Calculated properties

[G0W0@r2SCAN + r2SCAN relaxation energies] ordered Ga0.75Al0.25P in No. 215, point defect F_P, ordered alloy (remark: not converged with the cell's size; not checked against measurements): transition level above valence band (+2/0) = 1.07 eV
[r²SCAN] monoclinic HfO2 in P21/c, La on Hf's site next to Nb on Hf's site, in its lowest form at each charge (remark: its two charges lie on unlike sites or axes; not checked against measurements): transition level above valence band (0/-1) = 3.37 eV, pressure coefficient of the transition level's height above the valence band (0/-1) = 13 meV/GPa, pressure coefficient of the transition level's depth below the conduction band (0/-1) = -8 meV/GPa
[HSE06] sapphire (alumina), Ge_Al-V_Al associate, lowest-energy structure taken separately for each charge (remark: the spin is unsure; not checked against measurements): transition level above valence band (0/-1) = 1.35 eV, pressure coefficient of the transition level's height above the valence band (0/-1) = 0 meV/GPa, pressure coefficient of the transition level's depth below the conduction band (0/-1) = 51 meV/GPa
[DD-RSH-CAM] 2H-molybdenum diselenide, point defect Sr_Mo (remark: not converged with the cell's size): transition level above valence band (0/-1) = 0.08 eV, transition level below conduction band (0/-1) = 1.30 eV, transition level above valence band (-1/-2) = 0.97 eV, transition level below conduction band (-1/-2) = 0.42 eV